Calculated properties

BEEF-vdW run on CrPd₂Au (space group P4/mmm, no. 123), neutral gold antisite on the palladium site, 32-atom cell, chemical potentials of the pure elements (remark: doubtful: it includes the strain energy of another functional's geometry) finished: formation energy E_f = 0.26 eV